{"compound": "ZrAgZn10", "space_group": "#47", "method": "r²SCAN", "resistivity–mean free path product along the worst axis [×10⁻¹⁶ Ω m²]": 26.5}
{"compound": "CuSbSe2", "space_group": "R3m", "method": "r2SCAN+rVV10", "imaginary part of the interband dielectric function at 0.5 eV": 2.7, "imaginary part of the interband dielectric function at 0.75 eV": 0.80, "imaginary part of the interband dielectric function at 1 eV": 1.2, "imaginary part of the interband dielectric function at 1.25 eV": 12, "imaginary part of the interband dielectric function at 1.5 eV": 27, "imaginary part of the interband dielectric function at 2 eV": 19}
{"compound": "Y5SbSe5", "space_group": "C2/m", "method": "r2SCAN+rVV10", "perceptual lightness L*": 50, "CIE 1976 a* coordinate": -8, "b*": -8, "chroma (C*_ab)": 11}
{"compound": "Mg4HfIn7", "space_group": "#164", "method": "r²SCAN", "imaginary part of the interband dielectric function at 3 eV": 8.3, "imaginary part of the interband dielectric function at 5 eV": 1.9}
{"compound": "CaFe2NpO6", "space_group": "#1", "method": "r2SCAN+U", "magnetic moment [μB per atom]": 0.1}
{"compound": "FeAl2B2", "space_group": "#127", "method": "r²SCAN", "average Bader volume per Fe atom [Å³]": 13.5, "average Bader volume per Al atom [Å³]": 4.2, "average Bader volume per B atom [Å³]": 12.9}
{"compound": "Ca5In2", "space_group": "#166", "method": "r²SCAN", "bulk modulus K [GPa]": 29}
{"compound": "ScSe2", "space_group": "#12", "method": "r²SCAN", "bandgap pressure coefficient α_P [meV/GPa]": -5.7, "calculated band gap volume deformation potential [eV]": 0.38, "calculated hydrostatic deformation potential of the lowest direct gap (dE/d ln V) [eV]": 0.27, "bulk modulus −V(∂P/∂V) [GPa]": 66.3}
{"compound": "Cu2O(SeO4)", "space_group": "#15", "method": "r²SCAN", "magnetic moment [μB per atom]": 0.0}
{"compound": "BaMg3GeN4", "space_group": "Cm", "method": "r²SCAN", "average Bader volume per Ba atom [Å³]": 22.3, "average Bader volume per Mg atom [Å³]": 5.4, "average Bader volume per Ge atom [Å³]": 10.0, "average Bader volume per N atom [Å³]": 18.6}
{"compound": "ZrTaVO6", "space_group": "#102", "method": "r2SCAN+U shifted to the HSE06 gap", "static refractive index n(0)": 2.14, "optical permittivity ε_opt": 4.59, "refractive index at a wavelength of 589 nm": 2.20, "long-wavelength birefringence": 0.086, "birefringence Δn at 589 nm": 0.088, "ν_d": 25}
{"compound": "tetragonal Sr2CaWO6", "method": "r²SCAN", "number of electrons in occupied 5d states per W atom": 3.0, "occupied W 5d band center relative to the valence band maximum [eV]": -3.89, "number of electrons in occupied 2p states per O atom": 5.1, "occupied O 2p band center relative to the valence band maximum [eV]": -1.76}